{"compound": "InGaZnO4 in a low-density amorphous state at 5.53 g/cm³", "system": "O atom (of a hydroxyl; neighbours Zn at 2.05 Å (which has 5 O), In at 2.22 Å (6 O), In at 2.25 Å (6 O); H at 0.967 Å; 0.97 Å from the defect) at interstitial H (charge +1; as a hydroxyl; nearest metals Zn at 2.6 Å, In at 2.7 Å, In at 2.8 Å, Ga at 3.2 Å and Ga at 3.2 Å), 1 eV broadening, energies calibrated against the measured ZnO peak", "method": "r2SCAN with half a core hole", "remark": "not checked against measurements; a learned potential made the glass; includes a lasting rearrangement of the glass", "peak absorption cross section at the oxygen K edge (1st peak out of 3) [Mb]": 0.95, "σ_peak (O K-edge, 2nd of 3 peaks) [Mb]": 1.24, "oxygen K-edge X-ray absorption cross section at peak 3 of 3 [Mb]": 0.52}